{"compound": "HgReCl6", "space_group": "R3", "method": "HSE", "calculated band gap [eV]": 2.49}
{"compound": "RaRuO4", "space_group": "I41/amd", "method": "HSE", "calculated band gap [eV]": 2.29}
{"compound": "NbNF2", "space_group": "Pbca", "method": "r2SCAN+rVV10", "calculated band gap [eV]": 2.25}
{"compound": "YZrO2N", "space_group": "Ibca", "method": "HSE", "calculated band gap [eV]": 3.38}